At the hybrid DFT (HSE06) level, Mn on Ga's site next to Sc on Ga's site in wurtzite GaN (P63mc) (charge 0, spin 2, about Cs symmetry, nucleus: Ga with 4 N at 1.94 to 1.96 Å, 3.12 Å from the atom with the most spin, mean of 2 alike) shows an e²qQ/h for ⁶⁹Ga of 5.56 MHz, a quadrupolar asymmetry parameter η$_Q$ of 0.44, an integrated spin magnetization in the atom's Voronoi volume of 0.003 electrons, a s-orbital spin population in the atom's PAW sphere of 0.002 electrons and a spin-up minus spin-down p occupation in the atom's PAW sphere of 0.002 electrons.